Computed values

mTASK predicts that Sr3WO6 [C2/m] has an electron effective mass m* of 1.32 m_0.